First-principles data

r2SCAN+D3(BJ) run on CuAl2-type CuIn₂ (remark: doubtful: it includes the strain energy of another functional's geometry) finished: formation energy = -0.03 eV per atom
r2SCAN+SOC run on Ga₃NbZr₄ (space group I4/mcm) finished: formation energy = -0.58 eV per atom
r2SCAN+D3(BJ)+SOC run on SrBa₃ (space group C2/m), (100) surface, film thickness 12.2 Å finished: density of states within about 0.2 eV of the Fermi level = 1.527 states/eV per atom
r2SCAN+D3(BJ)-ATM run on Mg4Zn3 (space group P63/m), (0001) surface, 11.5 Å film finished: theoretical band gap = 0.00 eV
DFT-PBEsol run on AlGeO₃ (space group P3̄1m) finished: formation energy = -2.32 eV per atom
DFT (LDA) run on Al₃Cu₂ (space group P3̄m1), Zn_Cu center, 1 in every 12 substituted (remark: doubtful: it includes the strain energy of another functional's geometry) finished: substitution energy = 1.09 eV
r2SCAN+SOC run on PtV₃N (space group C2/m), (100) surface, film thickness 17.6 Å finished: work function = 4.91 eV
vdW-DF-cx run on Cu₃AsS₄ (space group P4̄3m), B_As center, 1 in every 4 substituted finished: density of states within about 0.4 eV of the Fermi level = 0.457 states/eV per atom